Calculated properties

formula & case & theory & remark & result \\
\hline
Si-N bond breaking by H2O (H$_3$PO$_4$-assisted, aqueous, Si3N4 cluster model Si(NH$_2$)$_2$(OH)-NHSiH$_3$) & 3 further explicit waters, etchant at 1 mol/L, associative path & r²SCAN-D4/SMD//B3LYP-D4 & this method missed its lab check & Gibbs energy of the fourth transition state relative to the separated reactants (H transfer, 25 °C) -45.0 kJ/mol; Gibbs energy of the fourth intermediate relative to the separated reactants (adduct, 25 °C) -57.3 kJ/mol; Gibbs energy of the fifth transition state relative to the separated reactants (Si-O breaks, 25 °C) -23.3 kJ/mol; Gibbs energy of the fifth intermediate relative to the separated reactants (adduct, 25 °C) -60.5 kJ/mol; Gibbs energy of the sixth intermediate relative to the separated reactants (adduct, 25 °C) -29.2 kJ/mol; Gibbs energy of the seventh intermediate relative to the separated reactants (adduct, 25 °C) -43.2 kJ/mol \\
the aqueous cleavage of the Si-N bond of Si(NH2)(OH)2-NH2 (a cluster model of silicon nitride) by F⁻ & 3 further explicit waters, etchant at 1 mol/L, associative path & LC-ωPBE-D3(BJ)/SMD//B3LYP-D4 & this method missed its lab check & Gibbs energy of the fourth transition state relative to the separated reactants (Si-N breaks, 25 °C) 37.8 kJ/mol; Gibbs energy of the product complex relative to the separated reactants (25 °C) -5.6 kJ/mol \\
NH$_2$O⁻-mediated Si–O bond scission in the SiO$_2$ model cluster SiF$_3$-OSiH$_3$ in water & 3 further explicit waters, etchant at 1 mol/L, associative path & ωB97M-V/SMD//B3LYP-D4 & this method missed its lab check & Gibbs energy of the fourth transition state relative to the separated reactants (Si-O forms, 25 °C) -49.6 kJ/mol; Gibbs energy of the fourth intermediate relative to the separated reactants (adduct, 25 °C) -78.6 kJ/mol; Gibbs energy of the fifth transition state relative to the separated reactants (Si-O breaks and H transfer, 25 °C) -31.7 kJ/mol; Gibbs energy of the product complex relative to the separated reactants (25 °C) -68.2 kJ/mol \\
acid hydrolysis of the Si–N bond in the silicon nitride cluster model Si(NH$_2$)$_2$F-N(SiH$_3$)$_2$ by H$_3$O⁺ in aqueous solution & 3 further explicit waters, etchant at 1 mol/L, associative path & PBE0-D3(BJ)/SMD//B3LYP-D4 & this method missed its lab check & Gibbs energy of the fourth transition state relative to the separated reactants (Si-O forms, 25 °C) -35.6 kJ/mol; Gibbs energy of the fourth intermediate relative to the separated reactants (adduct, 25 °C) -52.4 kJ/mol; Gibbs energy of the fifth transition state relative to the separated reactants (3 H transfers, 25 °C) -14.4 kJ/mol; Gibbs energy of the fifth intermediate relative to the separated reactants (adduct, 25 °C) -56.4 kJ/mol; Gibbs energy of the sixth transition state relative to the separated reactants (Si-N breaks, 25 °C) -41.0 kJ/mol; Gibbs energy of the product complex relative to the separated reactants (25 °C) -92.9 kJ/mol \\
HF$_2$⁻-mediated Si–O bond scission in the SiO$_2$ model cluster Si(OH)F$_2$-OSiH$_3$ in water & 4 further explicit waters, etchant at 1 mol/L, associative path & r²SCAN-D4/SMD//B3LYP-D4 & this method missed its lab check & Gibbs energy of the fourth transition state relative to the separated reactants (Si-O breaks, 25 °C) 1.6 kJ/mol; Gibbs energy of the product complex relative to the separated reactants (25 °C) -21.8 kJ/mol \\
acid hydrolysis of the Si–O bond in the SiO$_2$ cluster model Si(OH)$_2$F-OSiH$_3$ by aqueous H$_3$O⁺ & 4 further explicit waters, etchant at 1 mol/L, associative path & ωB97M-V/SMD//B3LYP-D4 & this method missed its lab check; probably too high, as the hydronium must stay beside the bond & Gibbs energy of the fourth transition state relative to the separated reactants (Si-O breaks, 25 °C) 65.1 kJ/mol; Gibbs energy of the product complex relative to the separated reactants (25 °C) 44.6 kJ/mol \\
aqueous cleavage of the Si-Si bond of SiH(OSiH3)2-SiH3 (a cluster model of silicon's native oxide) by F⁻ & 3 further explicit waters, etchant at 1 mol/L, associative path & DLPNO-CCSD(T)/CBS//B3LYP-D4 plus ωB97M-V/SMD solvation & this method missed its lab check & Gibbs energy of the fourth transition state relative to the separated reactants (H transfer, 25 °C) 62.4 kJ/mol; Gibbs energy of the product complex relative to the separated reactants (25 °C) -83.3 kJ/mol \\
the aqueous cleavage of the Si-N bond of Si(NH2)3-NHSiH3 (a cluster model of silicon nitride) by H2SO4 & 3 further explicit waters, etchant at 1 mol/L, its parts already together, associative path & LC-ωPBE-D3(BJ)/SMD//B3LYP-D4 & this method missed its lab check & Gibbs energy of the fourth transition state relative to the separated reactants (Si-O forms, 25 °C) -79.9 kJ/mol; Gibbs energy of the fourth intermediate relative to the separated reactants (adduct, 25 °C) -138.1 kJ/mol; Gibbs energy of the fifth intermediate relative to the separated reactants (adduct, 25 °C) -90.4 kJ/mol; Gibbs energy of the sixth intermediate relative to the separated reactants (adduct, 25 °C) -101.7 kJ/mol; Gibbs energy of the seventh transition state relative to the separated reactants (Si-N breaks, 25 °C) -76.0 kJ/mol; Gibbs energy of the product complex relative to the separated reactants (25 °C) -123.8 kJ/mol \\
the aqueous cleavage of the Si-O bond of Si(OH)3-OGa(OH)2(H2O) (a cluster model of a silicate of Ga) by HF with H3O⁺ & 3 further explicit waters, etchant at 1 mol/L, its parts already together, associative path & LC-ωPBE-D3(BJ)/SMD//B3LYP-D4 & this method missed its lab check; in ωB97M-V/SMD it lies below a neighboring minimum, so is no barrier from that side; includes the metal's uptake of water; the metal may hold too few waters; forms with a further bridge, which can be much lower, were left out & Gibbs energy of the fourth transition state relative to the separated reactants (H transfer, 25 °C) 0.0 kJ/mol \\
attack by H$_2$O$_2$, with retention of its O–O bond, that ruptures the Zr–O bond of a ZrF$_3$-OZr(OH)$_3$ cluster representing ZrO$_2$ in aqueous medium & 3 further explicit waters, etchant at 1 mol/L, a path on which the metal first binds the new group & r²SCAN-D4/SMD//B3LYP-D4 & this method missed its lab check; includes the metal's uptake of water; the metal may hold too few waters; forms with a further bridge, which can be much lower, were left out & Gibbs energy of the fourth transition state relative to the separated reactants (2 H transfers, 25 °C) -75.7 kJ/mol; Gibbs energy of the fourth intermediate relative to the separated reactants (with the bond whole and a new group other than water on the metal, 25 °C) -75.5 kJ/mol; Gibbs energy of the fifth transition state relative to the separated reactants (Zr-O breaks, 25 °C) -66.7 kJ/mol; Gibbs energy of the product complex relative to the separated reactants (25 °C) -101.5 kJ/mol \\
the aqueous cleavage of the Si-O bond of Si(OH)F2-OSiH3 (a cluster model of SiO2) by F⁻ & 3 further explicit waters, etchant at 1 mol/L, associative path & PBE0-D3(BJ)/SMD//B3LYP-D4 & this method missed its lab check & Gibbs energy of the fourth transition state relative to the separated reactants (Si-O breaks, 25 °C) 44.2 kJ/mol; Gibbs energy of the product complex relative to the separated reactants (25 °C) -3.7 kJ/mol \\
H$_2$O$_2$-induced oxidation in water of the Ga–P linkage in a GaCl$_2$(H$_2$O)–PH$_2$ cluster representing GaP & 3 further explicit waters, etchant at 1 mol/L, multistep oxidation & r²SCAN-D4/SMD//B3LYP-D4 & this method missed its lab check; includes the metal's uptake of water; the metal may hold too few waters & Gibbs energy of the fourth transition state relative to the separated reactants (Ga-P breaks, 25 °C) -304.8 kJ/mol; Gibbs energy of the product complex relative to the separated reactants (25 °C) -342.3 kJ/mol \\